Within r2SCAN+rVV10, CH4 adsorbed on a hydroxylated MgO(111) surface with a bridging OH density of 13.1 nm⁻² (coverage 1.09 × 10¹⁴ cm⁻², molecular state) is found to have a total Bader charge summed over the adsorbate atoms, net of nuclear charge of 0.00 e and a ΔE_vac on adsorption of -0.01 eV. NH3-assisted hydrolysis of the Ge-H bond in Ge(SiH3)3-H, a SiGe cluster model, in water (with 3 extra water molecules treated explicitly, 1 mol L⁻¹ etchant, direct pathway involving no adduct) was studied in PBE0-D3(BJ)/SMD//B3LYP-D4 (remark: this method missed its lab check), where its ΔG of the reactant complex vs. separated reactants (25 °C) equals 25.4 kJ/mol, its G(TS) − ΣG(isolated reactants) at 25 °C for Ge–O formation and Ge–H scission with H transfer equals 134.0 kJ/mol and its relative free energy of the product complex (PC) at 25 °C, with the sum of the isolated reactants set to zero equals 39.0 kJ/mol. Within r2SCAN + one-dimensional multiphonon theory with HSE06 coupling, the (V(O) + V(In)) complex in bixbyite indium oxide (Ia-3) (In site with 6 O ligands, mean bond length 2.19 Å, net spin moment 2 μB when the charge is +3 and 1 μB when it is +2) (remark: the same atoms are lower as another defect; one charge would lose its carrier to a band; from an extrapolated curve; other routes probably dominate; such values missed their lab check badly, and real capture can be far faster) is found to have an electron-capture cross section of the +3 charge state at 300 K, direct multiphonon process of 1.6e-19 cm². the precursor complex in the gas-phase ligand metathesis of IrCl3 with SiH3N(CH3)2 yielding Ir(N(CH3)2)Cl2 and SiH3Cl (in the S = 1 spin state) was studied in ωB97X-D3(BJ), where its d(Ir–Cl) for the bond broken by the reaction equals 2.27 Å, its Mayer bond order (MBO) of the Ir–Cl bond cleaved during the reaction equals 0.93, its d(Si–N) for the bond broken by the reaction equals 1.74 Å, its Mayer bond order (MBO) of the Si–N bond cleaved during the reaction equals 1.02, its Ir-N bond distance (bond that forms during the reaction) equals 2.45 Å and its MBO(Ir–N) for the bond formed during the reaction equals 0.31. BHCl adsorbed on Rh(100) was studied in rev-vdW-DF2 (remark: this method missed its lab check; some starts fell apart, so it may be short-lived), where its E_form (ref. BH3(g), HCl(g), H2(g)) equals -2.76 eV. initially bare W(110), after adsorbing 3.5 I per nm² (0.85 nm² cell) was studied in r2SCAN+rVV10, where its mean net atomic charge (Bader) of added I with 3 W neighbors equals -0.43 e and its average I–W bond length of added I bonded to 3 W equals 2.864 Å. The (N(As) + Cu(Ga)) complex in ZB gallium arsenide (C3v-symmetric defect, net charge -2) was studied in r²SCAN, where its N–Ga separation averaged over 3 neighbours of the defect's nitrogen atom (64-site supercell, single-k-point sampling) equals 1.998 Å and its net spin magnetic moment equals 0 μB. Within HSE, interstitial hydrogen near the Si(001)/SiO2 interface (model 2) (interface 2, 7.0 Å deep in Si, 2 bonded Si neighbours when charged +1, 1 when charged -1) (remark: one site in one model) is found to have a spin-only total magnetic moment of the supercell, charge state +1 of 0.00 μB, a d_min of the H atom (bond to Si, q = +1) of 1.595 Å and an IAO-based partial atomic charge on H at total charge +1 of -0.14 e.